compound & space group & system & functional & remark & result & lab value \\
\hline
polar o-ZrO$_{2}$ with 12.5% of the cations replaced by La and 3.12% of the O sites left vacant as compensation & - & (001) epitaxial film, 0% biaxial strain, alloy modeled by one Zr$_{28}$La$_{4}$O$_{62}$ SQS & r2SCAN+rVV10 & not checked against measurements; the polar phase is strongly distorted & lattice constant a 5.275 Å; b-axis lattice constant 5.140 Å; c 5.195 Å & - \\
anatase TiO2 with 1 Be for Ti and 2 Ta for Ti in 8 formula units & - & lowest arrangement found, stress-free, space group P1, the ideal anatase cell's axes a ≤ b & DFT (LDA) & not checked against measurements & a 3.729 Å; b-axis length 3.774 Å; lattice constant c 9.624 Å; V/Z 33.86 Å³; largest departure of a unit-cell angle from 90° 1.0 degrees & - \\
rock salt AlN with Zn on 25% of the cation sites and Hf on 25% of the cation sites & - & stress-free, one quasi-random Al24Zn12Hf12N48 cell & DFT (LDA) & not checked against measurements & lattice constant a 4.238 Å & - \\
ZrCo2Si2 & I4/mmm & - & DFT-r2SCAN & - & a 3.719 Å; lattice constant c 9.602 Å & - \\
Ti$_{2}$Ag & I4/mmm & - & DFT-r2SCAN & - & a 2.932 Å; lattice constant c 11.922 Å & a = 2.95 Å (MoSi2 type (C11b)) \\
Bi3Se4 & R-3m & - & DFT-r2SCAN & without dispersion, so weakly bound layers or chains may lie too far apart & a (hexagonal axes) 4.330 Å; cell dimension c referred to hexagonal axes 38.970 Å & - \\
wz-AlN with a cation-site Lu concentration of 8.33% & - & (0001) epitaxial film, +3% biaxial strain, alloy modeled by one Al$_{44}$Lu$_{4}$N$_{48}$ SQS & r2SCAN+rVV10 & not checked against measurements & lattice constant a 3.251 Å; c 4.895 Å & - \\
zincblende GaN containing substitutional Be (4.17 at.%, cation basis) and O (4.17 at.%, anion basis) & - & unstressed, disorder represented by a single Ga$_{46}$Be$_{2}$N$_{46}$O$_{2}$ quasirandom cell & DFT-r2SCAN & not checked against measurements & lattice constant a 4.480 Å & - \\
polar o-ZrO$_{2}$ with 3.12% of the cations replaced by Ca and 1.56% of the O sites left vacant as compensation & - & (111) epitaxial film, +2% biaxial strain, alloy modeled by one Zr$_{31}$CaO$_{63}$ SQS & DFT-PBEsol & not checked against measurements & lattice constant a 5.302 Å; b-axis lattice constant 5.097 Å; c 5.119 Å & - \\
wz-GaN with a cation-site Gd concentration of 4.17% & - & unstressed, disorder represented by a single Ga$_{46}$Gd$_{2}$N$_{48}$ quasirandom cell & DFT-HSE06 & not checked against measurements & lattice constant a 3.212 Å; c 5.207 Å & - \\
wurtzite AlN with La on 8.33% of the cation sites, with the dopants confined to every second basal plane & - & stress-free, Al44La4N48 cell & DFT-r2SCAN & not checked against measurements & lattice constant a 3.179 Å; c 5.100 Å & - \\
zb-AlN:In with In on 4.17% of cation sites & - & unstressed, disorder represented by a single Al$_{46}$In$_{2}$N$_{48}$ quasirandom cell & DFT-r2SCAN & not checked against measurements & lattice constant a 4.395 Å & - \\
polar orthorhombic (Pca21) ZrO2 with Lu on 6.25% of the cation sites and compensating vacancies on 1.56% of the O sites & - & (001) film at +2% biaxial strain, one quasi-random Zr30Lu2O63 cell & r2SCAN+rVV10 & not checked against measurements & lattice constant a 5.380 Å; b-axis lattice constant 5.172 Å; c 5.046 Å & - \\
polar o-ZrO$_{2}$ with 6.25% of the cations replaced by Gd and 1.56% of the O sites left vacant as compensation & - & (111) epitaxial film, +2% biaxial strain, alloy modeled by one Zr$_{30}$Gd$_{2}$O$_{63}$ SQS & DFT-PBEsol & not checked against measurements & lattice constant a 5.301 Å; b-axis lattice constant 5.117 Å; c 5.148 Å & - \\
rutile-type TiO$_{2}$–SnO$_{2}$ superlattice with (110) interfaces & - & 1/1 cation monolayers per period, unstressed, Pm symmetry, axes as in the undistorted rutile cell, a ≤ b & DFT-PBEsol & not checked against measurements & a 4.714 Å; b-axis length 4.714 Å; lattice constant c 3.080 Å; V/Z 34.22 Å³; largest departure of a unit-cell angle from 90° 1.1 degrees & - \\
gallium-doped Al$_{0.83}$Sc$_{0.17}$N, hexagonal BN-like polymorph with planarity enforced, 33.3% cation-site doping & - & unstressed, disorder represented by a single Al$_{24}$Ga$_{16}$Sc$_{8}$N$_{48}$ quasirandom cell & DFT (LDA) & - & lattice constant a 3.349 Å; c 4.317 Å & - \\